Computed values

Task: estimate the SRH generation in a device model with HSE06 levels and capture coefficients result for a 1000 nm layer of Ga21In15N36 (doping concentration 1E18/cm³) with strontium impurities.
Answer: log10 of the dark current per unit area -18.5 A/cm²

Q: What does r2SCAN+rVV10 give for Ru2 Si2 Th1 (space group #139)?
A: The volumetric mass density is 9.51 g/cm3, the energy relative to competing phases is -160 meV per atom, the energy of cohesion is 6.88 eV atom⁻¹ and the D(EF) is 0.44 per eV per atom.

Task: estimate the VASP (PBEsol with hybrid band edges) result for Ta-doped WSe2 (10^19.4 cm⁻³) grown at 1000 °C with an anion share of 0.6 (remark: an upper limit).
Answer: log10 of the compensating charge concentration in cm⁻³ 12

Task: estimate the HSE06 result for Ac1 Mo2 O8 Rb1 (space group #82).
Answer: computed minimum direct energy gap 5.17 eV

Q: What does VASP (PBEsol, Makov-Payne) give for fourfold vacancy beside Ti and Sc in HfO2 at Δμ(O) = −4.5 eV?
A: The optical ionisation energy of the first captured electron is 2.29 eV.

Q: What does r2SCAN give for P2 Rh3 (space group #115)?
A: The atomic volume is 13.9 Å³ per atom.

Task: estimate the VASP (LDA) result for Ce-activated {Ca8Lu3Y1}[Mg4Al2Sc2](Si12)O48.
Answer: a_host 11.875 Å, hν_em 2.365 eV and phonon broadening at 300 K 228 meV

Task: estimate the r2SCAN+rVV10 result for Au1 Ba1 Ge3(001) (space group #107).
Answer: surface energy per unit area 1.03 J/m^2

Q: What does r2SCAN+rVV10 give for Hg1 P2 Ra2 (space group #72)?
A: The volumetric mass density is 7.24 g/cm3, the energy relative to competing phases is 73 meV per atom and the energy of cohesion is 3.06 eV atom⁻¹.

Q: What does r2SCAN give for claudetite II (As2O3) (space group P21/c)?
A: The volumetric mass density is 4.03 g/cm3, the energy relative to competing phases is -118 meV per atom and the energy of cohesion is 4.12 eV atom⁻¹.
In experiments on As2O3 (P21/c), the density is 4020 kg/m³ (monoclinic (claudetite II)) and the cohesive energy is 4.1007 eV per atom (claudetite, 0 K).

Task: estimate the an optimally tuned hybrid (PBE-based) result for Bi1 Ca2 I1 (space group #166).
Answer: tuned fraction of short-range exact exchange 32.5 % and ⟨r²⟩ − ⟨r⟩² of the Wannier function used for tuning 5.20 Å²

Task: estimate the r2SCAN result for ordered ZrAs0.5P1.5 (space group #129).
Answer: net spin moment 0.00 μB per atom

Task: estimate the HSE06 result for Tl2AlF5 (space group P4/mmm).
Answer: computed band gap 4.91 eV

Task: estimate the r2SCAN+rVV10 result for α-quartz SiO2 (space group #154).
Answer: volumetric mass density 2.71 g/cm3, energy relative to competing phases -418 meV per atom and energy of cohesion 6.56 eV atom⁻¹
When it is measured, the density is 2.65 g/cm³ (α-quartz (low quartz)) and the cohesive energy is 6.3861 eV per atom (α-quartz, 0 K).

Q: What does our DFT code (PBEsol) give for post-anneal Si (32 nm layer with [P] = 1×10²¹ cm⁻³, substrate [B] = 5×10¹⁸ cm⁻³, T = 1180 °C, t = 0.001 s)?
A: The R_sheet is 155 Ω/sq and the N_active at the surface is 35.4 10¹⁹ cm⁻³.

Q: What does r2SCAN give for FeCo2Sn3 (space group Cmmm)?
A: The computed band gap is 0.00 eV.